Simulation summary

Task: estimate the LAK on r2SCAN geometries result for a Ga atom (bonded to 5 O at 1.85 to 2.11 Å) (the lower in coupling of 2 such) in amorphous In-Ga oxide (In:Ga = 1:2) (defect-free, quenched sample 3) (remark: such values missed their lab check; a learned potential made the glass).
Answer: quadrupole coupling C_Q of ⁷¹Ga -14.8 MHz

Task: estimate the r2SCAN result for a Ga atom (bonded to 4 O; 3.30 Å from the defect) at interstitial H (charge +1; as a hydroxyl; nearest metals Ga at 2.3 Å, In at 2.6 Å, Ga at 2.7 Å, In at 2.9 Å and In at 2.9 Å) in amorphous In-Ga oxide (In:Ga = 1:5) (remark: such values missed their lab check; a learned potential made the glass; the sign means little, as η is near 1).
Answer: quadrupole coupling C_Q of ⁷¹Ga 17.3 MHz and field-gradient asymmetry η 0.94

Q: What does r2SCAN with semicore states give for a Ga atom (bonded to 4 O at 1.85 to 1.87 Å) in amorphous InGaZnO_x (In/Ga/Zn molar ratio 1/4/1) (defect-free quenched configuration #5) (remark: such values missed their lab check; a learned potential made the glass)?
A: The quadrupole coupling C_Q of ⁷¹Ga is 24.2 MHz.

Task: estimate the LAK on r2SCAN geometries result for a Ga atom (bonded to 5 O at 1.83 to 2.15 Å) in amorphous InGaZnO_x (In/Ga/Zn molar ratio 1/2/1) (defect-free quenched configuration #7) (remark: such values missed their lab check; a learned potential made the glass).
Answer: quadrupole coupling C_Q of ⁷¹Ga -22.3 MHz

Task: estimate the LAK on r2SCAN geometries result for a Ga atom (neighbours O at 1.86, 1.89, 2.01 and 2.17 Å; H at 1.62 Å; nearest metal In at 3.28 Å; 1.62 Å from the defect) at an O vacancy holding one H (charge -1; as H on metal; the missing O was bonded to 2 In and 2 Ga; nearest metals Ga at 1.8 Å, In at 2.4 Å, Ga at 2.5 Å, In at 3.1 Å and In at 3.3 Å) in amorphous InGaZnO_x (In/Ga/Zn molar ratio 2/3/1) (remark: such values missed their lab check; a learned potential made the glass; it may ionize in a larger cell; metals trap two of the electrons, and in HSE06 such forms are almost never as stable as charge +1).
Answer: quadrupole coupling C_Q of ⁷¹Ga -22.6 MHz and field-gradient asymmetry η 0.55

Q: What does HSE06 on r2SCAN geometries give for a Ga atom (bonded to 5 O; 3.66 Å from the defect) at an O vacancy (charge 0; the missing O was bonded to 3 Ga; nearest metals Ga at 1.5 Å, Ga at 1.6 Å, Ga at 2.1 Å, Ga at 3.6 Å and Ga at 3.7 Å) in amorphous Ga-Zn oxide (Ga:Zn = 5:1) (remark: such values missed their lab check; a learned potential made the glass)?
A: The quadrupole coupling C_Q of ⁷¹Ga is 13.4 MHz.

Task: estimate the r2SCAN result for a Ga atom (bonded to 4 O; 3.34 Å from the defect) at an O vacancy with one H 6.8 Å away (charge +1; as H on metal; the missing O was bonded to 2 In, 1 Ga and 1 Zn; the metals nearest to the vacant site are Zn at 1.9 Å, In at 1.9 Å, Ga at 2.3 Å, In at 2.5 Å and In at 3.4 Å) in amorphous In-Ga-Zn oxide (In:Ga:Zn = 3:2:1) (remark: such values missed their lab check; a learned potential made the glass; includes a lasting rearrangement of the glass).
Answer: quadrupole coupling C_Q of ⁷¹Ga 18.7 MHz and field-gradient asymmetry η 0.44

Task: estimate the HSE06 on r2SCAN geometries result for a Ga atom (bonded to 5 O; 3.37 Å from the defect) at interstitial H (charge -1; as H on metal; nearest metals Zn at 1.8 Å, In at 1.8 Å, Zn at 3.2 Å, Ga at 3.4 Å and Ga at 3.7 Å) in amorphous InGaZnO_x (In/Ga/Zn molar ratio 4/1/1) (remark: such values missed their lab check; a learned potential made the glass; usually not the lowest form at this charge; includes a lasting rearrangement of the glass).
Answer: quadrupole coupling C_Q of ⁷¹Ga -21.3 MHz

Task: estimate the LAK on r2SCAN geometries result for a Ga atom (neighbours O at 1.83, 1.84, 1.88 and 1.91 Å; nearest metal Ga at 3.06 Å; 2.39 Å from the defect) at interstitial H (charge +1; as a hydroxyl; nearest metals Ga at 2.3 Å, Ga at 2.4 Å, Ga at 2.7 Å, Ga at 2.7 Å and Ga at 3.0 Å) in am-Ga2O3 (remark: such values missed their lab check; a learned potential made the glass).
Answer: quadrupole coupling C_Q of ⁷¹Ga 20.7 MHz and field-gradient asymmetry η 0.20

Task: estimate the HSE06 on r2SCAN geometries result for a Ga atom (neighbours O at 1.87, 1.89, 1.95 and 1.98 Å; H at 1.93 Å; nearest metal In at 3.03 Å; 1.93 Å from the defect) at an O vacancy with one H 2.6 Å away (charge -1; as H on metal; the missing O was bonded to 3 In and 1 Ga; the metals nearest to the vacant site are In at 1.7 Å, Ga at 2.2 Å, In at 2.2 Å, Ga at 2.5 Å and Ga at 3.5 Å) in amorphous In-Ga-O with In:Ga = 2:1 (remark: such values missed their lab check; a learned potential made the glass; metals trap two of the electrons, and in HSE06 such forms are almost never as stable as charge +1).
Answer: quadrupole coupling C_Q of ⁷¹Ga 11.0 MHz and field-gradient asymmetry η 0.34

Q: What does r2SCAN give for a Ga atom (bonded to 4 O; 3.82 Å from the defect) at an O vacancy (charge +2; the missing O was bonded to 1 In, 1 Ga and 2 Zn; nearest metals Zn at 1.9 Å, Ga at 2.2 Å, In at 2.6 Å, Zn at 2.7 Å and Zn at 3.0 Å) in amorphous InGaZnO4 of low density (4.75 g/cm³) (remark: such values missed their lab check; a learned potential made the glass; includes a lasting rearrangement of the glass)?
A: The quadrupole coupling C_Q of ⁷¹Ga is -13.4 MHz and the field-gradient asymmetry η is 0.52.

Q: What does r2SCAN give for a Ga atom (bonded to 4 O; 2.59 Å from the defect) at interstitial H (charge +1; as a hydroxyl; nearest metals Zn at 2.3 Å, Zn at 2.5 Å, Ga at 2.6 Å, Zn at 2.8 Å and Zn at 2.9 Å) in amorphous Ga-Zn-O with Ga:Zn = 1:2 (remark: such values missed their lab check; a learned potential made the glass)?
A: The quadrupole coupling C_Q of ⁷¹Ga is 17.1 MHz and the field-gradient asymmetry η is 0.59.

Q: What does LAK on r2SCAN geometries give for a Ga atom (bonded to 4 O; 3.87 Å from the defect) at an O vacancy (charge 0; the missing O was bonded to 3 Ga; nearest metals Ga at 1.4 Å, Ga at 1.6 Å, Ga at 2.0 Å, Zn at 3.4 Å and Ga at 3.5 Å) in amorphous Ga-Zn-O with Ga:Zn = 2:1 (remark: such values missed their lab check; a learned potential made the glass)?
A: The quadrupole coupling C_Q of ⁷¹Ga is 19.7 MHz.

Q: What does LAK on r2SCAN geometries give for a Ga atom (bonded to 4 O at 1.79 to 1.88 Å) in amorphous InGaZnO_x (In/Ga/Zn molar ratio 1/3/2) (defect-free quenched configuration #6) (remark: such values missed their lab check; a learned potential made the glass)?
A: The quadrupole coupling C_Q of ⁷¹Ga is 18.8 MHz.

Q: What does HSE06 on r2SCAN geometries give for a Ga atom (bonded to 4 O; 3.94 Å from the defect) at an O vacancy (charge +2; the missing O was bonded to 2 In and 1 Zn; nearest metals In at 2.2 Å, In at 2.3 Å, Zn at 2.5 Å, Zn at 2.9 Å and Ga at 3.5 Å) in amorphous InGaZnO_x (In/Ga/Zn molar ratio 2/1/2) (remark: such values missed their lab check; a learned potential made the glass)?
A: The quadrupole coupling C_Q of ⁷¹Ga is -18.6 MHz.

Q: What does LAK on r2SCAN geometries give for a Ga atom (bonded to 4 O; 3.10 Å from the defect) at interstitial H (charge +1; as a hydroxyl; nearest metals Zn at 2.4 Å, Zn at 2.5 Å, Zn at 2.5 Å, Ga at 3.0 Å and Zn at 3.0 Å) in amorphous Ga-Zn oxide (Ga:Zn = 1:1) (remark: such values missed their lab check; a learned potential made the glass)?
A: The quadrupole coupling C_Q of ⁷¹Ga is 12.9 MHz.